crystal  symmetry  functional  volumetric mass density [g/cm^3]  mean nearest-neighbour distance [Å]  lattice parameter along the a axis [Å]  b [Å]  cell length c [Å]  average distance from Te to its 4 nearest neighbors [Å]
Zn3TeN4  Pmn2_1  DFT (PBEsol)  6.294  1.982  6.560  5.687  5.371  1.959